Calculated properties

| compound | system | functional | remark | log10 of the uptake rate on W(110) over that on crystalline HfO2 (150 °C) | log10 of the uptake rate on W(110) over that on crystalline HfO2 (250 °C) | log10 of the uptake rate on W(110) over that on crystalline HfO2 (350 °C) |
|---|---|---|---|---|---|---|
| bare W(110) versus hydroxylated monoclinic HfO2(-111), with 2.3 terminal OH and 2.3 bridging OH per nm² | initial uptake of tetrakis(dimethylamido)hafnium with no inhibitor, precursor partial pressure 10 Pa | transition-state theory on rev-vdW-DF2//r²SCAN+rVV10 (no better than guessing on published processes) | this method missed its lab check on sticking probabilities; first steps on ideal surfaces, not a film's selectivity; this approach missed its lab check on selectivity; uptake on W(110) may be too high; uptake on crystalline HfO2 may be too high | 0.0 | 0.0 | 0.0 |